Compound  Symmetry  Theory  Formation energy [eV/atom]
monoclinic TlP6Cl  Cc, monoclinic  r2SCAN  -0.26